r²SCAN run on Ru₄GdCsSi₄ in #123 finished: average surface energy of the equilibrium crystal shape = 0.72 J/m2, largest {hkl} Wulff area fraction = 70 %, flatness of the Wulff construction = 4.43, Wulff shape elongation = 1, Wulff crystal sphericity = 0.65, energy of formation of a 5 nm nanocrystal = -0.431 eV atom⁻¹
r²SCAN run on TlAu₆Cu₁₈Te in #38 finished: average surface energy of the equilibrium crystal shape = 0.48 J/m2, largest {hkl} Wulff area fraction = 72 %, flatness of the Wulff construction = 5.22, Wulff shape elongation = 1, Wulff crystal sphericity = 0.61, energy of formation of a 5 nm nanocrystal = 0.062 eV atom⁻¹
r2SCAN+rVV10 run on NaTa4Sb2 in I4/mmm finished: average surface energy of the equilibrium crystal shape = 0.95 J/m2, largest {hkl} Wulff area fraction = 52 %, flatness of the Wulff construction = 2.44, Wulff shape elongation = 1, Wulff crystal sphericity = 0.77, energy of formation of a 5 nm nanocrystal = -0.047 eV atom⁻¹
r²SCAN run on ZnHf₄C₃Te in #11 finished: average surface energy of the equilibrium crystal shape = 0.95 J/m2, largest {hkl} Wulff area fraction = 62 %, flatness of the Wulff construction = 3.18, Wulff shape elongation = 1.04, energy of formation of a 5 nm nanocrystal = -0.728 eV atom⁻¹
GGA-PBEsol run on Li2B3C3 in P63/mcm, face: (0 0 1) finished: average surface energy of the equilibrium crystal shape = 1.45 J/m2, largest {hkl} Wulff area fraction = 45 %, flatness of the Wulff construction = 2.46, Wulff shape elongation = 1, Wulff crystal sphericity = 0.82, energy of formation of a 5 nm nanocrystal = -0.061 eV atom⁻¹
r2SCAN+U run on TiMnO₄ in #83 finished: average surface energy of the equilibrium crystal shape = 0.87 J/m2, largest {hkl} Wulff area fraction = 42 %, flatness of the Wulff construction = 1, Wulff shape elongation = 1.78, Wulff crystal sphericity = 0.89, energy of formation of a 5 nm nanocrystal = -2.428 eV atom⁻¹
r²SCAN run on Sc₇As₃Se in #129 finished: average surface energy of the equilibrium crystal shape = 0.72 J/m2, largest {hkl} Wulff area fraction = 53 %, flatness of the Wulff construction = 2.28, Wulff shape elongation = 1, Wulff crystal sphericity = 0.80, energy of formation of a 5 nm nanocrystal = -1.093 eV atom⁻¹
r2SCAN+rVV10 run on InAsSe₃ in #148 finished: average surface energy of the equilibrium crystal shape = 0.23 J/m2, largest {hkl} Wulff area fraction = 36 %, flatness of the Wulff construction = 1.45, Wulff shape elongation = 1, Wulff crystal sphericity = 0.92, energy of formation of a 5 nm nanocrystal = -0.257 eV atom⁻¹
r²SCAN run on Li2Sc2Hf5N8 in P-3m1, face: (0 1 5) finished: average surface energy of the equilibrium crystal shape = 0.78 J/m2, largest {hkl} Wulff area fraction = 65 %, flatness of the Wulff construction = 4.29, Wulff shape elongation = 1, Wulff crystal sphericity = 0.62, energy of formation of a 5 nm nanocrystal = -1.730 eV atom⁻¹
r²SCAN run on Ta₄N₅ in #87 finished: average surface energy of the equilibrium crystal shape = 1.60 J/m2, largest {hkl} Wulff area fraction = 60 %, flatness of the Wulff construction = 1.02, Wulff shape elongation = 1, Wulff crystal sphericity = 0.83, energy of formation of a 5 nm nanocrystal = -1.108 eV atom⁻¹
r2SCAN+rVV10 run on Li₂CsSb in #164 finished: average surface energy of the equilibrium crystal shape = 0.15 J/m2, largest {hkl} Wulff area fraction = 67 %, flatness of the Wulff construction = 3.97, Wulff shape elongation = 1, energy of formation of a 5 nm nanocrystal = -0.577 eV atom⁻¹
r²SCAN run on TiV2W4Tl in I4/mmm finished: average surface energy of the equilibrium crystal shape = 1.11 J/m2, largest {hkl} Wulff area fraction = 71 %, flatness of the Wulff construction = 4.73, Wulff shape elongation = 1, Wulff crystal sphericity = 0.63, energy of formation of a 5 nm nanocrystal = 0.196 eV atom⁻¹
GGA-PBEsol run on Nb5Tl2Te2 in P4/nmm finished: average surface energy of the equilibrium crystal shape = 0.43 J/m2, largest {hkl} Wulff area fraction = 72 %, flatness of the Wulff construction = 4.98, Wulff shape elongation = 1, Wulff crystal sphericity = 0.60, energy of formation of a 5 nm nanocrystal = -0.051 eV atom⁻¹
r²SCAN run on Ba₃C₁₁O₂ in #12 finished: average surface energy of the equilibrium crystal shape = 0.60 J/m2, largest {hkl} Wulff area fraction = 68 %, flatness of the Wulff construction = 6, Wulff shape elongation = 1.03, Wulff crystal sphericity = 0.57, energy of formation of a 5 nm nanocrystal = -0.621 eV atom⁻¹
r²SCAN run on Bi₂Pt₆Sc in #107 finished: average surface energy of the equilibrium crystal shape = 0.70 J/m2, largest {hkl} Wulff area fraction = 62 %, flatness of the Wulff construction = 3.57, Wulff shape elongation = 1, Wulff crystal sphericity = 0.72, energy of formation of a 5 nm nanocrystal = -0.432 eV atom⁻¹
r²SCAN run on Ta₂HfSc₆NaC₆F₆ in #12 finished: average surface energy of the equilibrium crystal shape = 0.63 J/m2, largest {hkl} Wulff area fraction = 64 %, flatness of the Wulff construction = 4.22, Wulff shape elongation = 1.01, Wulff crystal sphericity = 0.62, energy of formation of a 5 nm nanocrystal = -2.040 eV atom⁻¹
r²SCAN run on Th₆Pr₄H₆Se₁₅ in #176 finished: average surface energy of the equilibrium crystal shape = 0.48 J/m2, largest {hkl} Wulff area fraction = 77 %, flatness of the Wulff construction = 1, Wulff shape elongation = 2.45, Wulff crystal sphericity = 0.83, energy of formation of a 5 nm nanocrystal = -1.717 eV atom⁻¹
r²SCAN run on Sc₄YSbAs₄ in #87, face: (0 0 1) finished: average surface energy of the equilibrium crystal shape = 0.64 J/m2, largest {hkl} Wulff area fraction = 62 %, flatness of the Wulff construction = 1.22, Wulff shape elongation = 1, Wulff crystal sphericity = 0.80, energy of formation of a 5 nm nanocrystal = -1.352 eV atom⁻¹
r²SCAN run on CsBa2Ta3O10 in P4/mmm finished: average surface energy of the equilibrium crystal shape = 0.52 J/m2, largest {hkl} Wulff area fraction = 64 %, flatness of the Wulff construction = 3.46, Wulff shape elongation = 1, Wulff crystal sphericity = 0.70, energy of formation of a 5 nm nanocrystal = -3.085 eV atom⁻¹
r2SCAN+rVV10 run on Ti₉CsB₁₂Sb₆ in #162 finished: average surface energy of the equilibrium crystal shape = 0.76 J/m2, largest {hkl} Wulff area fraction = 66 %, flatness of the Wulff construction = 3.96, Wulff shape elongation = 1, Wulff crystal sphericity = 0.68, energy of formation of a 5 nm nanocrystal = -0.695 eV atom⁻¹
r²SCAN run on PbTaZr₂LuC₃ in #186 finished: average surface energy of the equilibrium crystal shape = 1.68 J/m2, largest {hkl} Wulff area fraction = 35 %, flatness of the Wulff construction = 1.2, Wulff shape elongation = 1, Wulff crystal sphericity = 0.88, energy of formation of a 5 nm nanocrystal = -0.603 eV atom⁻¹
r2SCAN+rVV10 run on Bi₇LaS₁₂ in #11 finished: average surface energy of the equilibrium crystal shape = 0.46 J/m2, largest {hkl} Wulff area fraction = 34 %, flatness of the Wulff construction = 1.48, Wulff shape elongation = 1.18, Wulff crystal sphericity = 0.88, energy of formation of a 5 nm nanocrystal = -0.608 eV atom⁻¹
r2SCAN+U run on Ni₅Ba₄K₂TeO₁₈ in #164 finished: average surface energy of the equilibrium crystal shape = 0.67 J/m2, largest {hkl} Wulff area fraction = 73 %, flatness of the Wulff construction = 1
r²SCAN run on W₄Nb₉NaS₂ in #123 finished: average surface energy of the equilibrium crystal shape = 0.81 J/m2, largest {hkl} Wulff area fraction = 74 %, flatness of the Wulff construction = 5.31, Wulff shape elongation = 1, Wulff crystal sphericity = 0.59, energy of formation of a 5 nm nanocrystal = -0.135 eV atom⁻¹